[r2SCAN meta-GGA] Cl substituting for Ru at the coincidence interface of RuAl(110) with N-terminated TiN(111), one solute atom per 1.64 nm², matched at 13:21 surface cells, rotated by 11.3°, TiN strained by 1.7% and -1.2% (remark: this method missed its lab check; an idealized interface, with no sites tried inside the TiN; the host has moments that may be an artifact): Rice-Wang change in the work of separation per solute atom (negative if embrittling) (solute on the RuAl fracture surface) = -2.63 eV, change in the work of separation per area (solute on the RuAl fracture surface) = -0.26 J/m²
[DFT (PBEsol)] interstitial O at the coincidence interface of Al3Sc(111) with N-terminated WC-type TaN(0001), one solute atom per 0.87 nm², matched at 1:4 surface cells, rotated by 0°, TaN strained by -1.6% and -1.6% (remark: the same calculation in r2SCAN missed its lab check; an idealized interface, with no sites tried inside the TaN; the fracture surfaces are metastable; the conductor would break within itself first): Rice-Wang change in the work of separation per solute atom (negative if embrittling) (solute on the Al3Sc fracture surface) = -0.60 eV
[RPBE] O at the [1-100](11-22) STGB in hcp Ru (tilt axis [1-100], boundary plane (11-22)), one solute atom per 0.95 nm² (remark: only its sign in r2SCAN was checked against measurements): Rice-Wang change in the work of separation per solute atom (negative if embrittling) (solute left where the cleavage finds it) = -3.74 eV
[r2SCAN meta-GGA] interfacial S in the Rh(111)/Si3N4(0001) coincidence interface (beta polymorph of Si3N4), one solute atom per 1.56 nm², matched at 25:3 surface cells, rotated by 30°, Si3N4 strained by 2% and 2% (remark: this method missed its lab check; an idealized interface, with no sites tried inside the Si3N4; the host has moments that may be an artifact): Rice-Wang change in the work of separation per solute atom (negative if embrittling) (solute on the Rh fracture surface) = -1.44 eV, change in the work of separation per area (solute on the Rh fracture surface) = -0.15 J/m²